Computed values

rhombohedral Zn2BiSbO6 [R-3] by PET-OMat-S (machine-learned potential) => V/N 13.6 A^3/atom
orthorhombic Nb3V3Fe2 [Fmmm], Fmmm atomic arrangement with 50% mixed pairs by PBEsol => V/N 13.8 A^3/atom
trigonal Ag7Ga2 [P-3m1] by PBEsol => V/N 16.5 A^3/atom
tetragonal UPO [P4/nmm] by r2SCAN => V/N 15.3 A^3/atom
tetragonal Co4Cu3 [I4/mmm] by PET-OMat-S (machine-learned potential) => V/N 11.3 A^3/atom
tetragonal Zr4TaC5 [I4/m] by HSE06 => V/N 12.4 A^3/atom
rhombohedral KLiNb2S6 [R3], (10-10) in-plane biaxial strain of +3% by r2SCAN => V/N 27.2 A^3/atom
orthorhombic ScZn2Ga [Cmcm] by PBEsol => V/N 16.2 A^3/atom
PdAgCuSe4 [Imma] by PBEsol => V/N 20.9 A^3/atom
trigonal Be4Zn2Se5Te [P3m1], (0001) in-plane biaxial strain of +1% by r2SCAN => V/N 20.3 A^3/atom
tetragonal TiVO4 [I-4m2] by r2SCAN => V/N 11.1 A^3/atom
hexagonal krypton [P63/mmc], at a pressure of 1.5 GPa by HSE06+D3 => V/N 40.0 A^3/atom
orthorhombic SrFeN2 [Cmce], (100) in-plane biaxial strain of +0.75% by PET-MAD-S 1.6 (machine-learned potential) => V/N 13.8 A^3/atom
hexagonal Au6ZnGa [P-6m2] by r2SCAN => V/N 16.9 A^3/atom
monoclinic La4Co2ZnCd2 [Pm], (001) in-plane biaxial strain of +3% by MACE-MPA-0 (machine-learned potential) => V/N 26.0 A^3/atom
Al7PAs2Sb4 [R3m], at 4 GPa by r2SCAN+D4 => V/N 24.6 A^3/atom